Calculated properties

[DD-r²SCAN] sinoite (Si2N2O), manganese on the silicon site, spin magnetic moments of 2 and 3 μB in charge states +1 and 0, respectively (remark: such values missed their lab check): vertical emission energy if radiative (electron capture at charge +1) = 5.66 eV, vertical photoionization energy (electron release from charge 0) = 7.68 eV, vertical emission energy if radiative (hole capture at charge 0) = 0.37 eV, vertical photoionization energy (hole release from charge +1) = 2.39 eV
[HISS] HfZrO4 (Pc), rhodium on the hafnium site, total spin moment of 1 μB in the -4 charge state and 0 μB in the -5 charge state, with a metastable structure in the -5 charge state (remark: it has rearranged away from the named sites; one charge is never the lowest (negative U); such values missed their lab check): relaxation energy (charge -4, from the geometry of charge -5) = 1.20 eV, Huang Rhys factor (charge -4, from the geometry of charge -5) = 41, effective phonon energy (charge -4, along the -4/-5 configuration coordinate) = 24 meV, relaxation energy (charge -5, from the geometry of charge -4) = 1.19 eV, Huang Rhys factor (charge -5, from the geometry of charge -4) = 39, effective phonon energy (charge -5, along the -4/-5 configuration coordinate) = 26 meV
[RPBE on rescaled r²SCAN geometries] added hydrogen atom in amorphous TaC, one model cell, saddle point controlling the easiest unbounded migration path, neighbouring C (1.41 Å) and Ta (1.94, 1.95, 2.36 Å), no ZPE (remark: not checked against measurements; for H in metallic glasses such barriers are mostly above the measured ones; a learned potential made the glass): activation energy of permeation (per atom, from H2 gas) = 1.14 eV, activation energy of diffusion = 1.32 eV
[binary-encounter-Bethe (BEB) theory on G0W0 levels//ωB97X-D3(BJ)] gaseous GeMe2I, name: iododimethylgermanium (remark: this method missed its lab check): peak total electron-impact ionization cross section = 16.1 Å²